DFT results

RPBE ΔSCF on r2SCAN+rVV10 geometries gives a C atom (bonded to O and Co, and to Ir of the surface; one of 3 alike) of intact adsorbed Co(CO)3(NO) on bare Ir(111) (coverage 0.98 per nm²) (remark: not checked against measurements; at best metastable, as a reacted form is lower) a C 1s BE shift (adsorbate-free surface WF added, ref. C bound to O and Co in Co(CO)₃(NO) gas) of -2.35 eV.
r2SCAN+rVV10//rev-vdW-DF2 gives adsorbed cyclo[CCHCHCHCH] on η2-phase CuAl(001) with Al/Cu termination (lattice axes ordered b < c < a) (remark: the same calculation in rev-vdW-DF2 missed its lab check) an energy of formation from CH₄(g) and H₂(g) of 5.90 eV.